DFT results

formula  system  theory  remark  result
a Si dangling bond (backed by three N) with added F near the interface of Si3N4 on the polar faces of GaN  1.0 Å into the amorphous Si3N4 from interface 2, the N face, (000-1), of GaN against Si3N4  HISS  one site in one model; the glass itself may hold the carrier; a lower structure may be missing; involves a charge at which the stack's own anions bond to each other; the carrier is trapped on other atoms nearby; the same calculation in HSE06 missed its lab check  (+2/+1) charge transition level above the VBM of GaN 0.54 eV
an N vacancy with added 2 H near the interface of Al2SiO5 on GaN(0001)  1.5 Å into the GaN from interface 1, the Ga face, (0001), of GaN against Al2SiO5  DFT-HSE06  one site in one model; a metastable level; the passivant doesn't stay bonded at the defect; the defect moves or rebonds away from this site; includes a wider rearrangement of the stack; this method missed its lab check  (+4/+3) charge transition level above the VBM of GaN 1.05 eV
a Ga vacancy near the interface of HfO2 on GaN(0001)  6.1 Å into the GaN from interface 1, the Ga face, (0001), of GaN against HfO2, at a site bonded to 4 N  DFT-HSE06  one site in one model; a metastable level; a broken-symmetry spin state; this method missed its lab check  (+1/0) charge transition level above the VBM of GaN 0.72 eV; EC − Et (+1/0, GaN) 2.49 eV; Et − Ev (+1/0), a-HfO₂ 1.84 eV; depth of the (+1/0) defect level below the conduction band edge of amorphous HfO₂ 3.72 eV
an N dangling bond (backed by three Ga) with added F near the interface of SiO2 on the polar faces of GaN  1.1 Å into the GaN from interface 2, the N face, (000-1), of GaN against SiO2  HISS  one site in one model; a lower structure may be missing; the passivant doesn't stay bonded at the defect; the defect moves or rebonds away from this site; the same calculation in HSE06 missed its lab check  (0/-2) charge transition level above the VBM of GaN 2.66 eV
a Ga vacancy near the interface of pseudomorphic Al0.25Ga0.75N on GaN(0001)  1.0 Å into the Al0.25Ga0.75N from interface 2, the N face, (000-1), of GaN against Al0.25Ga0.75N, at a site bonded to 4 N  DFT-HSE06  one site in one model; the defect moves or rebonds away from this site; not converged with the cell's size; this method missed its lab check  (+4/+3) charge transition level above the VBM of GaN 0.02 eV; EC − Et (+4/+3, GaN) 3.19 eV; (+4/+3) charge transition level above the VBM of Al₀.₂₅Ga₀.₇₅N 0.24 eV; EC − Et (+4/+3, Al₀.₂₅Ga₀.₇₅N) 3.47 eV; (+3/0) charge transition level above the VBM of GaN 0.76 eV; EC − Et (+3/0, GaN) 2.45 eV
C-on-Ga substitution close to the Al₂O₃/GaN(0001) heterointerface  1.3 Å from the Al₂O₃/Ga-face GaN(0001) interface (interface 1), on the GaN side  DFT-r2SCAN  one site in one model; one charge is only metastable; includes a wider rearrangement of the stack; the same calculation in HSE06 missed its lab check  (0/-3) charge transition level above the VBM of GaN 2.72 eV; (-1/-2) charge transition level above the VBM of GaN 2.95 eV